Computed values

According to PBEsol on rescaled r2SCAN geometries, a freestanding 0.71-nm-thick (10-10)-oriented thin film of Os (space group P63/mmc, hexagonal) (6-atomic-layer slab, Os termination on both sides, each cut 0.79 Å above the adjacent layer, 300 K, current ∥ [1-210]) (remark: not checked against measurements; functionals differ widely on its moments) has a width-normalized ballistic conductance of 16.1 G₀/nm, a ballistic conductance per unit cross-sectional area of 1.75 ×10¹⁵ S/m², a ballistic conductance per area normalized to the bulk value of 1.48 and a conductivity normalised by its bulk value at the same constant τ of 0.963.

At the DFT-r2SCAN level, a freestanding 3.04-nm-thick (100)-oriented thin film of Cu (space group Fm-3m, cubic) (number of atomic layers: 17, T: 300 K, transport axis: [001]) (remark: not checked against measurements) shows a width-normalized ballistic conductance of 42.1 G₀/nm, a ballistic conductance per unit cross-sectional area of 1.07 ×10¹⁵ S/m², a ballistic conductance per area normalized to the bulk value of 0.969 and a conductivity normalised by its bulk value at the same constant τ of 0.936.

According to RPBE on rescaled r2SCAN geometries, a freestanding 0.19-nm-thick (100)-oriented thin film of Rh (space group Fm-3m, cubic) (1 atom thick, at 300 K, current in the [001] direction) (remark: not checked against measurements) has a conductance per unit width in the ballistic limit (Fermi energy shifted by -0.2 eV) of 7.66 G₀/nm, a conductance per unit width in the ballistic limit (Fermi energy shifted by -0.1 eV) of 7.36 G₀/nm, a conductance per unit width in the ballistic limit (Fermi energy shifted by +0.1 eV) of 6.70 G₀/nm and a conductance per unit width in the ballistic limit (Fermi energy shifted by +0.2 eV) of 6.26 G₀/nm.

At the RPBE on rescaled r2SCAN geometries level, a freestanding 0.61-nm-thick (100)-oriented thin film of ScAl3 (space group Pm-3m, cubic) (3 atomic layers thick, Al-terminated top and bottom, top side covered with 6 ordered Cl adatoms per nm², current in the [011] direction at 300 K) (remark: not checked against measurements) shows a width-normalized ballistic conductance of 4.75 G₀/nm, a ballistic conductance per unit cross-sectional area of 0.593 ×10¹⁵ S/m², a ballistic conductance per area normalized to the bulk value of 1.06, a conductivity normalised by its bulk value at the same constant τ of 0.907 and a ballistic conductance relative to the clean film along the same crystal direction of 0.829.

According to PBEsol on rescaled r2SCAN geometries, a freestanding 1.24-nm-thick (110)-oriented thin film of CoSi (space group P213, cubic) (24 atomic planes, top and bottom surfaces Si-terminated, each truncated 0.58 Å outside the adjacent Co/Si plane, at 300 K with current in the [1-10] direction) (remark: not checked against measurements; functionals differ widely on its moments) has a width-normalized ballistic conductance of 4.32 G₀/nm, a ballistic conductance per unit cross-sectional area of 0.270 ×10¹⁵ S/m², a ballistic conductance per area normalized to the bulk value of 3.55, a conductivity normalised by its bulk value at the same constant τ of 2.81 and a majority-spin fraction of the ballistic conductance of 61 %.

According to DFT-PBEsol, a freestanding 0.69-nm-thick (110)-oriented thin film of Pt (space group Fm-3m, cubic) (number of atomic layers: 5, T: 300 K, transport axis: [001]) (remark: not checked against measurements) has a width-normalized ballistic conductance of 17.0 G₀/nm, a ballistic conductance per unit cross-sectional area of 1.90 ×10¹⁵ S/m², a ballistic conductance per area normalized to the bulk value of 0.871 and a conductivity normalised by its bulk value at the same constant τ of 0.667.

At the PBEsol on rescaled r2SCAN geometries level, a freestanding 1.04-nm-thick (100)-oriented thin film of AlRu (space group Pm-3m, cubic) (7 atomic layers thick, Al-terminated top and bottom, top side covered with 5.6 ordered N adatoms per nm², current in the [011] direction at 300 K) (remark: not checked against measurements) shows a width-normalized ballistic conductance of 7.69 G₀/nm, a ballistic conductance per unit cross-sectional area of 0.572 ×10¹⁵ S/m², a ballistic conductance per area normalized to the bulk value of 0.417, a conductivity normalised by its bulk value at the same constant τ of 0.437 and a ballistic conductance relative to the clean film along the same crystal direction of 0.732.

According to DFT-r2SCAN, a free-standing 3.05 nm thick (10-10) film of Ru (space group P63/mmc) (26 atomic layers, both faces Ru-terminated and cut 0.78 Å above the next layer, 300 K, current along [0001]) (remark: not checked against measurements; magnetic here, unlike the bulk, perhaps spuriously; functionals differ widely on its moments) has a conductance per unit width in the ballistic limit (Fermi energy shifted by -0.2 eV) of 49.8 G₀/nm, a conductance per unit width in the ballistic limit (Fermi energy shifted by -0.1 eV) of 47.7 G₀/nm, a conductance per unit width in the ballistic limit (Fermi energy shifted by +0.1 eV) of 45.1 G₀/nm and a conductance per unit width in the ballistic limit (Fermi energy shifted by +0.2 eV) of 45.3 G₀/nm.

At the DFT-r2SCAN level, a free-standing 3.06 nm thick (111) film of NiAl (space group Pm-3m) (37 atomic layers, both faces Al-terminated, 300 K, current along [10-1]) (remark: not checked against measurements) shows a conductance per unit width in the ballistic limit (Fermi energy shifted by -0.2 eV) of 28.1 G₀/nm, a conductance per unit width in the ballistic limit (Fermi energy shifted by -0.1 eV) of 26.4 G₀/nm, a conductance per unit width in the ballistic limit (Fermi energy shifted by +0.1 eV) of 28.0 G₀/nm and a conductance per unit width in the ballistic limit (Fermi energy shifted by +0.2 eV) of 26.7 G₀/nm.

At the DFT-r2SCAN level, a freestanding 0.69-nm-thick (111)-oriented thin film of Al (space group Fm-3m, cubic) (slab of 3 atomic layers, ordered N adlayer (7.3 atoms/nm²) on the top surface, 300 K, transport along [10-1]) (remark: not checked against measurements) shows a conductance per unit width in the ballistic limit (Fermi energy shifted by -0.2 eV) of 7.40 G₀/nm, a conductance per unit width in the ballistic limit (Fermi energy shifted by -0.1 eV) of 7.28 G₀/nm, a conductance per unit width in the ballistic limit (Fermi energy shifted by +0.1 eV) of 6.46 G₀/nm and a conductance per unit width in the ballistic limit (Fermi energy shifted by +0.2 eV) of 6.94 G₀/nm.

At the PBEsol + non-self-consistent spin-orbit coupling on rescaled r2SCAN geometries level, a freestanding 0.64-nm-thick (110)-oriented thin film of AlIr (space group Pm-3m, cubic) (slab of 3 atomic layers, ordered Cl adlayer (7.9 atoms/nm²) on the top surface, 300 K, transport along [001]) (remark: not checked against measurements; the adsorbed atoms are so close that they probably repel and overlap) shows a width-normalized ballistic conductance of 6.96 G₀/nm, a ballistic conductance per unit cross-sectional area of 0.850 ×10¹⁵ S/m², a ballistic conductance per area normalized to the bulk value of 2.61, a conductivity normalised by its bulk value at the same constant τ of 2.28 and a ballistic conductance relative to the clean film along the same crystal direction of 0.814.

At the PBEsol on rescaled r2SCAN geometries level, a freestanding 0.84-nm-thick (10-10)-oriented thin film of MoP (space group P-6m2, hexagonal) ([0001] transport at 300 K, asymmetrically terminated film of 6 atomic planes, P-terminated top side decorated with ordered H adatoms at an areal density of 9.7 nm⁻²) (remark: not checked against measurements) shows a width-normalized ballistic conductance of 8.14 G₀/nm, a ballistic conductance per unit cross-sectional area of 0.756 ×10¹⁵ S/m², a ballistic conductance per area normalized to the bulk value of 0.997, a conductivity normalised by its bulk value at the same constant τ of 0.535 and a ballistic conductance relative to the clean film along the same crystal direction of 0.939.